DFT results

HSE06 predicts that Ga replacing Si (site 1 of 2) in Nb3WSi2C6 in P3m1 (substituted fraction x = 1/6) has a density of states within about 0.4 eV of the Fermi level of 0.301 states/eV per atom.
r2SCAN predicts that Mg2HgZnTe4 in P3m1 has a volume of 32.9 Å³ per atom.
PBEsol gives Nb14PtSn in Cmmm a density of states within about 0.4 eV of the Fermi level of 1.002 states/eV per atom, a shear modulus (Hill average) of 52.49 GPa, a Young's modulus (Hill average) of 144.1 GPa and a Poisson's ratio (Hill average) of 0.372.
revPBE0 predicts that Tl4C2SeS5 in C2 has a computed band gap of 3.19 eV.
r2SCAN predicts that Rb6Ag6SbSe17 in C2 has a lattice constant a of 15.41 Å, a lattice constant b of 12.22 Å and a lattice constant c of 11.59 Å.
BEEF-vdW predicts that Na replacing Ni in L12 PtNi3 (substituted fraction x = 1/24) (remark: doubtful: it includes the strain energy of another functional's geometry) has a substitution energy of 1.34 eV.
HSEsol gives a (1 1 1)-oriented CuSn2 surface in Fm-3m (14.8 Å thin film) a work function of 4.24 eV.
r2SCAN gives CuGa3Ge in P3121 a volume of 16.9 Å³ per atom.
HISS predicts that Nb2Ni in P4/nmm has a computed band gap of 0.00 eV.
HSE12s predicts that FeCoPt4Ni2 in I4/mmm has a density of states within about 0.2 eV of the Fermi level of 0.265 states/eV per atom, a spin polarisation near the Fermi level of -21.44 % and a largest spin moment on one atom of 3.813 μB.
r2SCAN predicts that a neutral vacant Ge site (next to 2 Ge and 2 Si) in Ge2Si3 in I-4m2 (Si-rich case, periodic cell with 50 atoms) has a formation energy of 3.44 eV.
r2SCAN gives a neutral vacant Nb site (site 1 of 2) in α-niobium(IV) oxide in I41/a (O-rich case, periodic cell with 48 atoms) a formation energy of -5.19 eV.